| Compound | Space group | Case | Method | Remark | Result | measured |
|---|---|---|---|---|---|---|
| Sc₂FeSiGe | C2/m | - | DFT-r2SCAN | - | elastic Debye temperature 515.5 K | - |
| HfZrNi₁₂Sb₂ | I4/mmm | - | DFT-PBEsol | - | density of states within about 0.4 eV of the Fermi level 0.532 states/eV per atom; energy of mixing from HfNi6Sb and ZrNi6Sb in the P4/mmm structure 0.209 meV/atom | - |
| BaPb2S3 | P-3m1 | P substituting for S (next to 3 Ba and 3 Pb), 16.7% P | N12 | doubtful: the moment doesn't fit the electron count, so bands are partly filled on this k-mesh | net spin moment of the cell 0.751 μB; largest spin moment on one atom 0.131 μB | - |
| Ba3Ca | C2/m | Sr substituting for Ca, 1 in 8 | DFT-PBEsol | - | substitution energy -0.1 eV | - |
| niobium monoxide | Pm-3m | - | DFT-r2SCAN | - | lattice constant a 4.217 Å; density 7.237 g/cm³; mean distance to the nearest neighbour 2.108 Å; shortest distance between two atoms 2.108 Å | a = 4.211 Å (cubic), density = 7.3 g/cm³ (X-ray) |
| rutile germania | P4₂/mnm | selenium incorporated on the germanium sublattice, 12.5% Se | GW (G0W0@r2SCAN) | - | calculated widest gap near the Fermi level 3.183 eV; calculated gap between filled and empty levels 3.183 eV | undoped GeO2 (rutile, P42/mnm): band gap = 4.68 eV |
| MgV2Ga4 | I4/mmm | - | vdW-DF | - | density of states within about 0.4 eV of the Fermi level 0.573 states/eV per atom | - |
| Sc₂Zr₂O₇ (010) | C2/m | 8.9 Å film | HLE17 | - | ionization energy 8.4 eV | - |
| Ta₃Nb₄CN₆ | I4mm | - | r2SCAN+SOC | - | density of states within about 0.4 eV of the Fermi level 0.403 states/eV per atom | - |
| ordered Sn₀.₅Ge₀.₂₅Si₀.₂₅ | P6₃mc | neutral silicon-on-tin antisite (next to 1 Si and 3 Sn), 32-atom cell, from the pure elements | DFT (LDA) | doubtful: it includes the strain energy of another functional's geometry | defect formation energy 0.1 eV | - |
| Zr₂PtNiGe₄ | Pm | antimony incorporated on the germanium sublattice (next to 2 Ni and 1 Pt), 1 in 16 | DFT-r2SCAN | - | density of states within about 0.4 eV of the Fermi level 0.477 states/eV per atom | - |
| Sc4Ru3Fe | I4/mmm | (100) surface, 4.5 Å film | MACE-MPA-0 (machine-learned potential) | - | surface energy 1.5 J/m2 | - |
| TaW₂SnS₈ | - | neutral sulfur vacancy defect (next to 2 Sn and 1 W) in a sheet, 36-atom cell | BLYP | - | density of states within about 0.4 eV of the Fermi level 0.242 states/eV per atom | - |
| ZrGe3 | Cmcm | (001) surface, 7.6 Å film | r2SCAN+SOC | - | work function 4.4 eV | - |
| α-NbPd₃ | - | germanium incorporated on the palladium sublattice (site 1 of 2), 3.7% Ge | DFT-HSE06 | - | density of states within about 0.4 eV of the Fermi level 0.359 states/eV per atom | - |
| titanium dioxide-II | Pbcn | lutetium incorporated on the titanium sublattice, 1 in 16 | r2SCAN+D3(BJ)-ATM | doubtful: the moment doesn't fit the electron count, so bands are partly filled on this k-mesh | net spin moment of the cell 0.853 μB; largest spin moment on one atom 0.076 μB | - |